Calculated properties

the aqueous conversion of [BaF(OH)(H2O)4] (roughly pentagonal pyramidal, singlet) to [BaF(OH)(H2O)3] (trigonal bipyramidal, singlet), balanced by liquid water by LC-ωPBE-D3(BJ)/SMD//B3LYP-D4 with no outer waters (remark: not checked against measurements) -> standard Gibbs energy change (ΔG°, 25 °C) 2.7 kJ mol⁻¹
hafnon (hafnium silicate), Si on the Hf site (SiHf), net spin moment: 1 μB for charge -1, 0 μB for charge -2 by HSE06 (remark: such values missed their lab check) -> full width at half maximum of the emission band at 0 K for hole capture at charge -2 0.65 eV
AlN(10-10), with one F on each top Al and one H on each top N, Mo atom (bonded to 2 O and 2 Cl, and to 2 F of the surface) of intact adsorbed MoO2Cl2, θ = 1.08 nm⁻² by r²SCAN+rVV10 -> Mo-O bond distance 1.67 angstrom, smallest bonded Mo–Cl distance 2.34 angstrom, Mo-Cl bond length (max) 2.35 angstrom, Mo–F bond length to the surface 2.43 angstrom, z − z(top heavy atom of the adsorbate-free surface) 2.0 angstrom
Mo((CH3)3CN)2Cl2 adsorbed on Mo(110) precovered with 6.8 Cl per nm², supercell area of 1.75 nm² by r²SCAN+rVV10//rev-vdW-DF2 (remark: the same calculation in rev-vdW-DF2 missed its lab check on clean surfaces; a ligand has nearly left the adsorbed molecule; an adsorbed state may be short-lived; it may split as it lands) -> ΔΔE_ads vs. clean surface (positive = weaker binding) 3.75 eV
decomposition of surface-bound IrCl(CO)3 to surface-bound Ir(CO)3 and Cl on Ir(111) with 3.9 coadsorbed C2H5 per nm², supercell area of 1.03 nm² by harmonic transition-state theory on rev-vdW-DF2 (remark: this method missed its lab check on clean surfaces' barriers; the saddle has no imaginary mode on a rigid slab; may be too fast, as any rise to the separated fragments isn't counted) -> common logarithm of the reaction probability per surface collision from the gas phase at 300 °C, layer blocking not included 0.0
a-InGaZnO (In:Ga:Zn = 2:1:3), O atom (bonded to 3 In; to 3 In and 1 Zn without the defect; 3.31 Å from the defect) at an O vacancy (charge +2; the missing O was bonded to 3 In and 1 Zn; nearest metals Zn at 2.1 Å, In at 2.2 Å, In at 2.4 Å, In at 2.6 Å and In at 3.5 Å) by r2SCAN (remark: not checked against measurements; a learned potential made the glass; includes a lasting rearrangement of the glass; without the cell's charged background, about 0.2 eV higher per unit of positive charge; with the core hole its sign may differ) -> initial-state ΔBE(O 1s) vs. the O mean in the defect-free film -0.57 eV, change in the atom's initial-state O 1s binding energy on introducing the defect -0.08 eV
α-cristobalite SiO2(101) with a single-silanol surface concentration of 4.9 × 10¹⁴ cm⁻², reaction O-InMe(dmp)* + H2O → O-In(OH)(dmp)* + CH4 (co-reactant's ligand exchange; following O-H* + InMe2(dmp) → O-InMe(dmp)* + CH4; the grafted In is bonded to one O of the surface; dmp = 3-dimethylaminopropyl), cell area 1.63 nm² by r²SCAN+rVV10 (remark: not checked against measurements) -> pre-reaction adsorption energy (negative = energetically favorable) -0.75 eV, ΔE from infinitely separated reactants to infinitely separated products -0.75 eV, ΔE_rxn (separated reactants → separated products, best site found) -0.99 eV, E(adsorbed products before desorption) − E(separated reactants) -0.92 eV, energy of desorption of the volatile reaction product 0.17 eV
first intermediate in the aqueous oxidation of the Si-H bond of Si(SiH3)(CH3)(OH)-H (a cluster model of silicon with carbon) by peracetic acid, 3 further explicit waters, etchant at 1 mol/L, multistep oxidation; at this point: adduct by ωB97M-V/SMD//B3LYP-D4 -> Si(central)–H(leaving) Wiberg index 0.86, intrinsic atomic orbital (IAO) charge on the Si center 1.06 e, IAO charge q(H) of the leaving atom -0.19 e
amorphous gallium zinc oxide with an atomic Ga:Zn ratio of 1:1, O atom (neighbours Ga at 1.85 Å (which has 4 O), Ga at 1.86 Å (5 O), Zn at 2.00 Å (4 O); 1.65 Å from the defect) at an O vacancy (charge +2; the missing O was bonded to 2 Ga and 1 Zn; nearest metals Zn at 1.8 Å, Ga at 2.0 Å, Ga at 2.4 Å, Ga at 3.0 Å and Zn at 3.2 Å), spectrum broadened by 1 eV, photon energies calibrated using the experimental ZnO peak by LAK with a full core hole on r²SCAN geometries (remark: not checked against measurements; a learned potential made the glass) -> O K-edge absorption cross section at the 1st of 2 peaks 1.30 Mb, absolute height of the 2nd of 2 peaks in the oxygen K-edge absorption spectrum 0.51 Mb
bare Au(111), band of the rock of CH3 bonded to Si (the highest in wavenumber of 3 such; 3 modes per cell) at the reacting site after the step SiMe3(NMe2) → SiMe3* + NMe2*, 1.2 nm² cell by rev-vdW-DF2 (remark: such values missed their lab check in r2SCAN+rVV10; the real surface's full reconstruction is left out; the product may have lower forms) -> intensity-weighted mean harmonic frequency 810 1/cm
Ge(100)-(2×1) surface made up of H–Ge–Ge–SH dimers with all SH groups on one side of the row, band of the rock of CH3 bonded to N (the 2nd highest in wavenumber of 3 such; 3 modes per cell) at the reacting site after the step S-H* + Hf(NMe2)4 → S-Hf(NMe2)3* + HNMe2, 1.3 nm² surface cell by PBEsol (remark: not checked against measurements; the product may have lower forms; rough, from few k-points) -> per-cell infrared absorption intensity summed over x and y in the surface plane 5.9 km/mol
interstitial H near the interface of Al2O3 on As-terminated GaAs(001), 2.4 Å into the GaAs from interface 2, the lower As-terminated (001) face of GaAs against Al2O3, bonded to 1 As at charge +1, bonded to 1 Ga at charge -1, Fermi level at the VBM of GaAs, against H2 molecules by HSE06 (remark: one site in one model; not checked against measurements) -> ΔHf (q = 0) 1.90 eV
a free-standing (111) film of 6 cation layers cut from polar orthorhombic (Pca21) Hf0.5Zr0.5O2, polar axis c, Hf and Zr in alternate planes, with 1 × (OH⁻ added on the positive face and H⁺ added on the negative face), doped with 2 La for Hf and 1 O vacancy per 45 Å² cell, dopants in the outermost cation layer at the polarization's positive face by r²SCAN+rVV10 (remark: this method missed its lab check; the doped film is only metastable with the dopants in the middle) -> seg. energy w.r.t. mid-film (negative means favorable) -1.415 eV per La
reaction (Cp)* → CHCHCHCHCH* on Al-terminated Ni2Al3(10-11) by harmonic transition-state theory on optB88-vdW//rev-vdW-DF2 (remark: the same calculation in rev-vdW-DF2 missed its lab check on barriers) -> lg(k_fwd/s⁻¹) at 200 °C -3.4, lg(k_fwd/s⁻¹) at 300 °C -0.4, lg(k_fwd/s⁻¹) at 400 °C 1.7, base-10 logarithm of the reverse reaction rate constant in s⁻¹ at 300 °C 0.4
the reaction CHNC(CH3)NC* → CH3C(N)NC* + CH* on Al/Ru-terminated RuAl(110) by r²SCAN+rVV10//rev-vdW-DF2 (remark: not checked against measurements; the slab's lower magnetic state isn't used) -> surface reaction energy ΔE, each adsorbate in its own cell -0.35 eV
Gd- and F-doped o-Hf0.5Zr0.5O2 (Pca2₁), Gd on 12.5% of cation sites and F on 6.25% of anion sites, stress-free, single Hf14Zr14Gd4O60F4 special quasirandom structure, collective polarization reversal through the Pbcm intermediate with oxygen crossing the cation planes by PBEsol (remark: the same calculation in r2SCAN+rVV10 missed its lab check; real films switch at far lower fields) -> intrinsic Ec from the steepest slope of the path (forward) 15.9 MV/cm, intrinsic Ec from the steepest slope of the path (backward) 15.0 MV/cm
Co adatom on freestanding monolayer 1T-HfS2 by HSE06 (remark: may be a broken-symmetry spin state; such sites, shapes and spins missed their lab check) -> total magnetic moment (spin only) in charge state -1 0.0 Bohr magnetons
gaseous MoCl4(OEt), name: tetrachloro(ethoxo)molybdenum by G0W0@ωB97X-D3(BJ)//ωB97X-D3(BJ) (remark: not checked against measurements) -> BE of occupied level 1 (levels counted from the highest, degeneracies grouped) 9.2 eV, BE of occupied level 2 (levels counted from the highest, degeneracies grouped) 10.5 eV, BE of occupied level 3 (levels counted from the highest, degeneracies grouped) 10.9 eV, BE of occupied level 4 (levels counted from the highest, degeneracies grouped) 11.1 eV, BE of occupied level 5 (levels counted from the highest, degeneracies grouped) 11.3 eV, BE of occupied level 6 (levels counted from the highest, degeneracies grouped) 11.4 eV
B3 aluminum phosphide, Ir-for-Al substitution (IrAl), Δμi = 0 for all elements, relative to the elemental phases by r²SCAN with HSE06 band edges (remark: not checked against measurements) -> formation energy for EF in the middle of the band gap 2.77 eV, ground-state defect charge for EF − EV = Eg/2 0.00 e
hydrogen-terminated Si(001)-2×1 surface, neutral Al atom on Si's site, cell area 2.36 nm² by r²SCAN+rVV10 -> change in the cell's outward dipole (with Al in the top atomic layer, from the slab with Al in the ninth atomic layer) -0.39 e Å, change in the cell's outward dipole (with Al in the third atomic layer (between the dimer rows), from the slab with Al in the ninth atomic layer) -0.31 e Å, change in the cell's outward dipole (with Al in the third atomic layer (under a dimer row), from the slab with Al in the ninth atomic layer) -0.35 e Å, change in the cell's outward dipole (with Al in the fourth atomic layer (under a dimer row), from the slab with Al in the ninth atomic layer) -0.27 e Å, change in the cell's outward dipole (with Al in the sixth atomic layer, from the slab with Al in the ninth atomic layer) -0.15 e Å, change in the cell's outward dipole (with Al in the top atomic layer, without that site's H, from the slab with Al in the ninth atomic layer) 0.05 e Å
titanium diboride in P6/mmm, No. 191, interstitial N (N_i) diffusion, highest saddle point for diffusion in the (001) plane, N coordinated by 1 B by r2SCAN -> shortest N-B interatomic distance 1.43 angstrom, distance from N to the nearest ideal B lattice site 1.17 angstrom, jump length of N 0.51 angstrom
β-Si3N4(0001) with 6.0 Cl and 6.0 NH per nm², etch step (*N)2(*NH)SiCl + HCl(g) + H2O(g) → (*N)2SiCl2···*NH2 + H2O(g) (HCl adding across the Si-N back bond (to *NH), with H2O as the proton's relay), 1.50 nm² cell by rev-vdW-DF2//r²SCAN+rVV10 (remark: not checked against measurements) -> E(slab with both reactants co-adsorbed) − E(slab) − ΣE(isolated molecules) -0.56 eV, relative energy of the separated products (separated reactants = 0) 1.65 eV
RhF* → Rh* + F* on Zn-precovered Rh(111) (11.9 Zn/nm²), supercell area of 1.01 nm² by harmonic transition-state theory on optB88-vdW//rev-vdW-DF2 (remark: the same calculation in rev-vdW-DF2 missed its lab check on clean surfaces' barriers; the surface itself rearranges; the layer rearranges into a higher form than its reference, and a lower one may exist) -> log10 of the backward rate constant in site⁻¹ s⁻¹ at 300 °C and unit coverages 9.5
amorphous In-Ga-Zn oxide (In:Ga:Zn = 1:4:1), O atom (bonded to 2 Ga and 1 Zn at 1.82 to 2.00 Å) (the lower in coupling of 2 such), defect-free, quenched sample 4 by LAK on r²SCAN geometries (remark: such values missed their lab check; a learned potential made the glass) -> ¹⁷O quadrupole coupling C_Q (eQV_zz/h) 4.43 MHz
hydroxylated α-Al2O3(0001), with 15.3 bridging OH per nm², reaction O-H* + O-Ta(NtBu)(NEt2)2* → (O)2Ta(NtBu)(NEt2)* + HNEt2 (later ligand exchange; following O-H* + Ta(NtBu)(NEt2)3 → O-Ta(NtBu)(NEt2)2* + HNEt2; the grafted Ta is bonded to one O and two OH of the surface), 1.37 nm² cell by rev-vdW-DF2//r²SCAN+rVV10 (remark: r2SCAN+rVV10 missed its lab check on barriers) -> ΔE‡ from the start of the reaction path 0.07 eV, reverse activation barrier Ea,r with respect to the adsorbed products 0.03 eV
zirconium disilicide in Cmcm, No. 63, Mg-for-Si substitution (MgSi), lowest-energy inequivalent site, rich limits bounded by the elemental phases or spontaneous vacancy formation, competing compounds not considered by r2SCAN (remark: not checked against measurements) -> Mg impurity formation energy in the Zr-rich limit, referenced to bulk Mg -0.22 eV, Mg impurity formation energy in the Si-rich limit, referenced to bulk Mg 0.57 eV
amorphous indium gallium zinc oxide (In:Ga:Zn = 5:1:6 in atomic ratio) with interstitial chlorine, at a site where it rests at charge -1 as a chloride ion, with Cl bonded to Zn at 2.45 Å, Zn at 2.53 Å, In at 2.63 Å, In at 2.75 Å, Fermi level at the conduction band minimum, against ½Cl2 by r2SCAN (remark: a learned potential made the glass; not checked against measurements; one site in one model) -> charged-state formation energy (q = -1) -0.15 eV
interstitial H in amorphous In-W-Zn oxide (In:W:Zn = 3:1:2), 155-atom sample no. 4, Fermi level at the conduction band minimum, against ½H2 by HSE06 (relaxed in HSE06) (remark: a learned potential made the glass; the activation energy is too high, to judge by measurements on In-Ga-Zn oxides) -> ΔEf(min) + ΔEm(long-range) for charge state +1 0.59 eV
polar orthorhombic (Pca21) ZrO2 with Zn on 3.12% of the cation sites and compensating vacancies on 1.56% of the O sites, clamped to the polar phase's (001) plane at 0% biaxial strain, in its own lowest orientation, one quasi-random Zr31ZnO63 cell by r²SCAN+rVV10 (remark: not checked against measurements) -> energy above the polar Pca2_1 film 0.0 meV per formula unit
monoclinic zirconia in P21/c, No. 14, Sb-for-Zr substitution (SbZr), net spin moment: 0 μB for charge +1, 1 μB for charge 0 by DD-r²SCAN (remark: one charge is never the lowest (negative U); such values missed their lab check) -> energy released on relaxing charge state +1 from the equilibrium geometry of charge state 0 to its own 1.58 eV, Huang–Rhys factor in charge state +1, starting from the geometry of charge state 0 31, ħΩ (charge +1, +1/0 configuration coordinate) 47 meV, energy released on relaxing charge state 0 from the equilibrium geometry of charge state +1 to its own 1.48 eV, Huang–Rhys factor in charge state 0, starting from the geometry of charge state +1 34, ħΩ (charge 0, +1/0 configuration coordinate) 39 meV
WCl5–Cl bond-breaking step WCl6* → WCl5* + Cl* on Si-terminated t-WSi2(112) with 3.2 N(CH3)2 nm⁻² preadsorbed, supercell area of 1.24 nm² by harmonic transition-state theory on r²SCAN+rVV10//rev-vdW-DF2 (remark: the same calculation in rev-vdW-DF2 missed its lab check on clean surfaces' barriers; any barrier to entering the layer is left out; may be too fast, as any rise to the separated fragments isn't counted) -> common logarithm of the reaction probability per surface collision from the gas phase at 300 °C, layer blocking not included 0.0
reaction Pt(CH3)3Cp(g) + 23 O3(g) → Pt(s) + 8 CO2(g) + 23 O2(g) + 7 H2O(g) by CCSD(T) with measured sublimation enthalpies -> ΔH_298K for the reaction -88.24 eV